Ni2GaS3(010) [Cc], 16.2 Å film by DFT-PBEsol -> density of states within about 0.2 eV of the Fermi energy 0.735 states/eV per atom
Mg2Ir3Sb [P-3m1] by r2SCAN+SOC (remark: doubtful: the average over energy may be far from the value at the Fermi level itself, and can even change the other way) -> density of states within about 0.2 eV of the Fermi energy 0.428 states/eV per atom
Sc2ZrO(10-10) [P63/mmc], 5.4 Å film by DFT-HSE06 (remark: doubtful: the average over energy may be far from the value at the Fermi level itself, and can even change the other way) -> density of states within about 0.2 eV of the Fermi energy 0.831 states/eV per atom
Y2TeS(11-20) [P63/mmc], 4.0 Å film by DFT-r2SCAN -> density of states within about 0.2 eV of the Fermi energy 0.748 states/eV per atom
Pd7CuP2 [I4/mmm], (100) surface, 7.8 Å film by DFT-r2SCAN -> density of states within about 0.2 eV of the Fermi energy 0.496 states/eV per atom
L10 VRh(110), 15.3 Å film by HISS -> density of states within about 0.2 eV of the Fermi energy 0.690 states/eV per atom
CrAl4, (101) film, about 12 Å thick ({215} on the underlying tetragonal axes), with Ga for the outermost Al by HSEsol -> density of states within about 0.2 eV of the Fermi energy 0.368 states/eV per atom, spin polarization near the Fermi level -25.22 %, highest spin moment of any atom 3.502 Bohr magnetons
Sc4PtAu2Zn(11-20) [R-3m], 7.0 Å film by DFT-r2SCAN -> density of states within about 0.2 eV of the Fermi energy 0.811 states/eV per atom
Ni6In2C [Fm-3m], (111) surface, 13.0 Å film by DFT (LDA) -> density of states within about 0.2 eV of the Fermi energy 0.595 states/eV per atom
CoPd2 [I4/mmm] by SOGGA -> density of states within about 0.2 eV of the Fermi energy 1.003 states/eV per atom, avg. Fermi velocity v_F 3.678 10⁵ m/s, spin polarization near the Fermi level -67.06 %, highest spin moment of any atom 2.047 Bohr magnetons
Ag3Zn3Al2(010) [C2/m], 9.1 Å film by DFT-HSE06 -> density of states within about 0.2 eV of the Fermi energy 0.287 states/eV per atom
Nb2Rh5Pt5(100) [C2/m], 15.6 Å film by DFT-r2SCAN -> density of states within about 0.2 eV of the Fermi energy 0.975 states/eV per atom
Pd6Au2Ag [C2/m] by DFT-r2SCAN -> density of states within about 0.2 eV of the Fermi energy 1.051 states/eV per atom
PdNi2Zn3, (110) surface slab, about 8 Å thick, with Mn for the outermost Ni by DFT-PBEsol (remark: doubtful) -> density of states within about 0.2 eV of the Fermi energy 0.626 states/eV per atom
PdCuSn2(11-20) [P-3m1], 6.1 Å film by N12 -> density of states within about 0.2 eV of the Fermi energy 0.396 states/eV per atom
MgPd3P(010) [P21/m], 5.9 Å film by DFT-HSE06 -> density of states within about 0.2 eV of the Fermi energy 0.322 states/eV per atom